DFT results

ordered Zr$_{0.5}$Ti$_{0.5}$Pd$_7$ in P4/mmm, #123, neutral missing palladium atom (VPd) (site 4 of 5), 32-atom simulation cell; HSEsol; D(E) averaged from about 0.4 eV below to about 0.4 eV above E$_F$: 0.534 states/eV per atom
ZrWTi3C5 in R3m, neutral W-on-Zr antisite, 40-atom cell; r²SCAN; D(E) averaged from about 0.4 eV below to about 0.4 eV above E$_F$: 0.278 states/eV per atom
CaAg$_2$Zn$_2$ in I4/mmm, #139, neutral missing calcium atom (VCa), 25-atom simulation cell; r2SCAN+D3(BJ)-ATM; D(E) averaged from about 0.4 eV below to about 0.4 eV above E$_F$: 0.404 states/eV per atom
CaRu$_2$Zn$_2$B in P4/mmm, #123, ruthenium-site cobalt (CoRu), substituted fraction x = 1/8; r2SCAN+rVV10; D(E) averaged from about 0.4 eV below to about 0.4 eV above E$_F$: 0.584 states/eV per atom
Zr$_4$InC$_2$S in P$\bar{6}$m2, #187; MGGAC; D(E) averaged from about 0.4 eV below to about 0.4 eV above E$_F$: 0.251 states/eV per atom
MgYNiCu in F$\bar{4}$3m, #216, magnesium-site cadmium (CdMg), substituted fraction x = 1/8; r²SCAN; D(E) averaged from about 0.4 eV below to about 0.4 eV above E$_F$: 0.648 states/eV per atom
LaPd$_2$F$_8$ in C2/m, #12, palladium-site rhodium (RhPd), substituted fraction x = 1/6; r2SCAN+rVV10 (remark: doubtful: the cells may be in different spin or electronic states, so their differences needn't come from the stated change); D(E) averaged from about 0.4 eV below to about 0.4 eV above E$_F$: 0.097 states/eV per atom
Ca2Zn4Ga3Si in P-4m2, In substituting for Zn (site 3 of 3), 1 in 12; r2SCAN-L; D(E) averaged from about 0.4 eV below to about 0.4 eV above E$_F$: 0.306 states/eV per atom